rev-vdW-DF2//r2SCAN+rVV10 gives the reaction O-[C5H10F3Si]* + MoCl5 → O-MoCl4* + [C5H10F3Si]Cl at a full inhibitor layer of (dimethylamino)dimethyl(3,3,3-trifluoropropyl)silane (bound by SiMe2(C2H4CF3)(NMe2) + H* → SiC5H10F3* + C2H7N; 1.8 per nm²) on a-Al$_2$O$_3$ with a surface OH coverage of 7.2 per nm² (simulation cell cross-section 1.11 nm²) (remark: not checked against measurements; a higher saddle may lie on the way; an unconfirmed saddle; one patch of a glass that a learned potential made; other bonds change too; the slab has a lower form) a transition-state energy relative to the separated reactants of 0.51 eV and an activation energy from the adsorbed state of 1.05 eV.
transition-state theory on r2SCAN+rVV10 predicts that the reaction [C9H21NO3Si]H* + Ru(EtCp)2 → [C9H21NO3Si]Ru(EtCp)* + EtCpH (Ru(EtCp)2 = bis(ethylcyclopentadienyl)ruthenium) at a full inhibitor layer of (3-aminopropyl)triethoxysilane (bound by APTES → SiC9H22NO3* + ½ H2; 1.3 per nm²) on clean (0001) facet of Ru (supercell area 1.57 nm², p$_{gas}$ = 10 Pa) (remark: not checked against measurements; from a constrained structure, not a true saddle; the final products' energy is unknown; with estimated vibrations) has a log10(r$_{net}$ / s⁻¹) per site at 150 °C, competing reactions neglected of -21.0, a log10(r$_{net}$ / s⁻¹) per site at 250 °C, competing reactions neglected of -17.3 and a log10(r$_{net}$ / s⁻¹) per site at 350 °C, competing reactions neglected of -14.8.
optB88-vdW//r2SCAN+rVV10 predicts that dicarbonyl(cyclopentadienyl)(ethyl)ruthenium adsorbed on a full inhibitor layer of butanethiol (bound by BuSH → C4H9S* + ½ H2; 5.6 per nm²) on pristine (100) surface of TiN (simulation cell cross-section 1.78 nm²) (remark: not checked against measurements; its electronic state is in doubt; the reference layer relaxed to a lower form) has an adsorption energy of the intact molecule, negative when bound of -0.51 eV.
rev-vdW-DF2//r2SCAN+rVV10 gives the reaction MoOCl4* + H2 → MoHOCl3* + HCl on amorphous MoO3 with 4.1 OH per nm² (a model of molybdenum's native oxide), carrying the product of O-H* + MoCl5 → O-MoCl4* + HCl (with that O pulled off the surface) (simulation cell cross-section 1.46 nm²) (remark: not checked against measurements; one patch of a glass that a learned potential made; the precursor's own reaction is doubtful) a reaction energy including product desorption, relative to the separated reactants of 0.82 eV.
r2SCAN+rVV10 predicts that the reaction O-H* + CoCp(CO)2 → O-Co(CO)2* + CpH (CoCp(CO)2 = dicarbonyl(cyclopentadienyl)cobalt) at a full inhibitor layer of bis(dimethylamino)dimethylsilane (bound by SiMe2(NMe2)2 + H* → SiC4H12N* + C2H7N; 2.1 per nm²), less one molecule per cell, on a-SiO$_2$ with a surface OH coverage of 4.1 per nm² (simulation cell cross-section 1.45 nm²) (remark: one patch of a glass that a learned potential made; the reference layer relaxed to a lower form; the slab has a lower form) has a transition-state H–C distance (reacting atoms) of 1.36 Å, a transition-state Co–O distance (reacting atoms) of 2.10 Å, a transition-state O–H distance (reacting atoms) of 1.25 Å, a shortest reacting Co–C bond distance in the transition-state structure, of 5 of 2.00 Å and a longest reacting Co–C bond distance in the transition-state structure, of 5 of 2.67 Å.
transition-state theory on rev-vdW-DF2//r2SCAN+rVV10 predicts that MoCl5 adsorbed on bare (001) surface of tetragonal β-Mo$_2$N-type W$_2$N (simulation cell cross-section 1.46 nm²) (remark: not checked against measurements; its electronic state is in doubt; the slab has a lower form) has an Arrhenius activation energy for molecular desorption (250 °C) of 7.04 eV, a log10[k$_{des}$,mol (s⁻¹)] at 150 °C of -64.3, a log10[k$_{des}$,mol (s⁻¹)] at 250 °C of -48.2, a log10[k$_{des}$,mol (s⁻¹)] at 350 °C of -37.3 and a log10[k$_{des}$,mol (s⁻¹)] at 450 °C of -29.5.
r2SCAN+rVV10 predicts that the reaction Ru(tmm)(CO)3 → Ru(tmm)(CO)2* + CO (Ru(tmm)(CO)3 = tricarbonyl(trimethylenemethane)ruthenium) at a full inhibitor layer of phenol (bound by phenol → C6H5O* + H*; 1.7 per nm²), less one molecule per cell, on NH$_2$/NH-terminated amorphous Si$_3$N$_4$ (4.3 NH$_2$/nm², 4.3 NH/nm²) (simulation cell cross-section 1.16 nm²) (remark: not checked against measurements; its edge-sharing tetrahedra may be unusually reactive; one patch of a glass that a learned potential made; the slab has a lower form) has an adsorbed-product state energy with respect to the isolated reactants of 0.19 eV and a reaction energy including product desorption, relative to the separated reactants of 0.44 eV.
transition-state theory on r2SCAN+rVV10 gives tricarbonyl(trimethylenemethane)ruthenium adsorbed on GaN(0001) with θ(OH) = 0.75 and θ(H$_2$O) = 0.25 per top-layer Ga atom (supercell area 1.05 nm², p$_{gas}$ = 10 Pa) (remark: not checked against measurements; the polar slab has an unscreened field; the slab has a lower form) a log10 of the equilibrium fractional coverage by the intact molecule at 250 °C, ignoring reactions of -8.8.
rev-vdW-DF2//r2SCAN+rVV10 gives the reaction HfCp2Cl2 → C10H9Cl2Hf* + H* (by C-H scission, with the H going to the surface's N; HfCp2Cl2 = dichlorobis(cyclopentadienyl)hafnium) on distorted cubic TaN(100), bare (simulation cell cross-section 1.54 nm²) (remark: r2SCAN+rVV10 missed its lab check on barriers; a structure isn't fully relaxed; its electronic state is in doubt; the ideal slab's distortion is peculiar to this cell) an activation energy from the adsorbed state of 0.72 eV and a transition-state energy relative to the separated reactants of -1.49 eV.
r2SCAN+rVV10 gives the reaction C4H7O* → C3H7* + CO* at a full inhibitor layer of butanal (bound by butanal → C4H7O* + ½ H2; 5.4 per nm²) on bare Pt(111) (1.67 nm² cell) (remark: this method missed its lab check on layers' densities and losses; the reference surface relaxed to a lower form) an energy barrier to reaction of 1.68 eV.
transition-state theory on rev-vdW-DF2//r2SCAN+rVV10 gives the reaction [C6H5N]H* + Ru(EtCp)2 → [C6H5N]Ru(EtCp)* + EtCpH (Ru(EtCp)2 = bis(ethylcyclopentadienyl)ruthenium) at a full inhibitor layer of aniline (bound by aniline + OH* → C6H6N* + H2O; 4.6 per nm²) on hydroxyl-covered ($\bar{1}$11) face of monoclinic-phase HfO$_2$ with 2.3 singly coordinated and 2.3 bridging OH species per nm² (supercell area 1.31 nm², p$_{gas}$ = 10 Pa) (remark: not checked against measurements; from a constrained structure, not a true saddle; with estimated vibrations) an Arrhenius parameter E$_a$ for the rate constant from the adsorbed state at 250 °C of 10.45 eV, a log10 k$_{fwd}$ (k$_{fwd}$ in s⁻¹, adsorbed reactant) at 250 °C of -87.5 and a log10 γ (γ = reaction probability per collision) at 250 °C of -101.5.
transition-state theory on optB88-vdW//r2SCAN+rVV10 gives MoO2Br2 adsorbed on a full inhibitor layer of (dimethylamino)trimethylsilane (bound by SiMe3(NMe2) → SiC5H14N* + ½ H2; 2.0 per nm²) on clean (110) facet of W (simulation cell cross-section 1.48 nm²) (remark: not checked against measurements; with estimated vibrations) an Arrhenius activation energy for molecular desorption (400 °C) of 3.91 eV, a log10[k$_{des}$,mol (s⁻¹)] at 250 °C of -18.6, a log10[k$_{des}$,mol (s⁻¹)] at 400 °C of -10.1 and a log10[k$_{des}$,mol (s⁻¹)] at 550 °C of -4.8.
RPBE//r2SCAN+rVV10 gives the reaction HfCp2Cl2 → Hf(C5H5)2Cl* + Cl* (HfCp2Cl2 = dichlorobis(cyclopentadienyl)hafnium) on clean (0001) facet of Co (simulation cell cross-section 0.84 nm²) (remark: r2SCAN+rVV10 missed its lab check on barriers; a higher saddle may lie on the way; crowded by its periodic images) a transition-state energy relative to the separated reactants of 1.41 eV.
transition-state theory on rev-vdW-DF2//r2SCAN+rVV10 gives H2 adsorbed on copper native-oxide model Cu$_2$O(100) (5.6 bridging OH nm⁻²) with the O-MoOF$_3$* formed by O-H* + MoOF$_4$ → O-MoOF$_3$* + HF (supercell area 1.43 nm², p$_{gas}$ = 10 Pa) (remark: not checked against measurements; the precursor's own reaction is doubtful) a log10 of the equilibrium fractional coverage by the intact molecule at 250 °C, ignoring reactions of -7.6.
r2SCAN+rVV10 gives the reaction MoF6 → MoF6* (between the inhibitors) at a full inhibitor layer of trimethoxy(propyl)silane (bound by Si(nPr)(OMe)3 → SiC5H13O2* + CH2O* + ½ H2; 2.0 per nm²) on bare Mo(110) (1.54 nm² cell) (remark: not checked against measurements; other bonds change too) an adsorbed-product state energy with respect to the isolated reactants of -4.21 eV.
r2SCAN+rVV10 gives the reaction RuCp2 → C10H9Ru* + H* (by C-H scission; RuCp2 = bis(cyclopentadienyl)ruthenium) on clean (111) facet of Ir (simulation cell cross-section 1.02 nm²) (remark: not checked against measurements) a reaction energy from the separated reactants to the adsorbed products, with the surface annealed of -2.41 eV.
transition-state theory on optB88-vdW//r2SCAN+rVV10 predicts that the reaction Ge-H* + SiCl4 → Ge-SiCl3* + HCl on Ge(100)-(2×1), with one H on each dimer atom (1.28 nm² cell, gas at 10 Pa) (remark: r2SCAN+rVV10 missed its lab check on sticking probabilities; with estimated vibrations) has a log10(r$_{net}$ / s⁻¹) per site at 150 °C, competing reactions neglected of -13.8, a log10(r$_{net}$ / s⁻¹) per site at 250 °C, competing reactions neglected of -11.1, a log10(r$_{net}$ / s⁻¹) per site at 350 °C, competing reactions neglected of -9.2 and a log10(r$_{net}$ / s⁻¹) per site at 450 °C, competing reactions neglected of -7.8.
optB88-vdW//r2SCAN+rVV10 gives the reaction RuO4 → RuO3* + O* (opening one of the surface's Si-Si bonds, with one of its O inserted into a bond of the surface) on Cl-terminated Si(100)-(2×1), one Cl per surface dimer atom (simulation cell cross-section 1.18 nm²) (remark: r2SCAN+rVV10 missed its lab check on barriers; a higher saddle may lie on the way; a structure isn't fully relaxed) a transition-state energy relative to the separated reactants of -3.24 eV.
ωB97M-V//r2SCAN+rVV10 gives the reaction Ru(C6H6)(chd·H)* + H2 → RuH(C6H6)* + chd·H2 on amorphous WO3 with 4.1 OH per nm² (a model of tungsten's native oxide), carrying the product of O-H* + Ru(C6H6)(chd) → O-Ru(C6H6)(chd·H)* (simulation cell cross-section 1.46 nm²) (remark: not checked against measurements; a lower path may exist; one patch of a glass that a learned potential made) an activation energy from the adsorbed state of 0.54 eV and a transition-state energy relative to the separated reactants of 0.43 eV.
transition-state theory on rev-vdW-DF2//r2SCAN+rVV10 predicts that the reaction [C4H9S]* + SiH(NMe2)3 → NMe2* + [C4H9S]SiH(NMe2)2 (SiH(NMe2)3 = tris(dimethylamino)silane) at a full inhibitor layer of butanethiol (bound by BuSH → C4H9S* + ½ H2; 6.1 per nm²) on bare Cu(111) (1.48 nm² cell, gas at 10 Pa) (remark: not checked against measurements; a surface atom is drawn up, over an unknown barrier; an inhibitor lifts off the surface, over an unknown barrier; from a constrained structure, not a true saddle; with estimated vibrations) has a log10 k$_{fwd}$ (k$_{fwd}$ in s⁻¹, adsorbed reactant) at 250 °C of -34.4.
transition-state theory on r2SCAN+rVV10 (no better than guessing on published processes) gives the initial uptake of dimethylbis(methylcyclopentadienyl)hafnium with no inhibitor on bare Ru(0001) as against amorphous HfO$_2$ with 6.7 × 10¹⁴ OH/cm² (precursor supplied at 10 Pa) (remark: this method missed its lab check on sticking probabilities; first steps on ideal surfaces, not a film's selectivity; one patch of a glass that a learned potential made; the limits are for a further step that takes 1 s or no time; this approach missed its lab check on selectivity; uptake on HfO2 is rough; uptake on Ru(0001) may be too high) a lower bound on the uptake rate on Ru(0001) relative to that on HfO$_2$ at 150 °C, as log10 of 0.0 and an orders of magnitude by which uptake on Ru(0001) is faster than on HfO$_2$ at 150 °C, upper limit of 1.5.
transition-state theory on optB88-vdW//r2SCAN+rVV10 (no better than guessing on published processes) predicts that the initial uptake of tricarbonyl(trimethylenemethane)ruthenium with no inhibitor on bare CoSi2(111), ending in a Si-Co-Si trilayer versus amorphous SiO2 with 4.1 OH per nm² (precursor supplied at 10 Pa) (remark: r2SCAN+rVV10 missed its lab check on sticking probabilities; first steps on ideal surfaces, not a film's selectivity; one patch of a glass that a learned potential made; the reference surface relaxed to a lower form; the slab has a lower form; this approach missed its lab check on selectivity; uptake on CoSi2(111) may be too high) has a log10 of the uptake rate ratio, CoSi$_2$(111) versus SiO$_2$, 150 °C of 4.6.
r2SCAN+rVV10 gives the reaction MoCl5 → MoCl5* (in which the surface's Si-Ge bond parts) on Si$_{0.5}$Ge$_{0.5}$(100)(2×1) at 1 ML H coverage (one H on each dimer atom) (simulation cell cross-section 1.22 nm²) (remark: one random arrangement of the alloy; other bonds change too) a final-state (FS) bond length of the new Cl–Si bond of 2.13 Å.
transition-state theory on HSE06-D3(BJ)//r2SCAN+rVV10 predicts that the reaction O-H* + TiCl4 → O-TiCl3* + HCl at a full inhibitor layer of acetylacetone (enol) (bound by Hacac + OH* → C5H7O2* + H2O; 2.0 per nm²) on amorphous TiO2 with 4.1 OH per nm² (1.46 nm² cell, gas at 10 Pa) (remark: not checked against measurements; from a constrained structure, not a true saddle; one patch of a glass that a learned potential made; the products lie above the transition state; with estimated vibrations) has an Arrhenius parameter E$_a$ for the rate constant from the adsorbed state at 250 °C of 0.49 eV, a log10 k$_{fwd}$ (k$_{fwd}$ in s⁻¹, adsorbed reactant) at 250 °C of 8.4 and a log10 γ (γ = reaction probability per collision) at 250 °C of 0.0.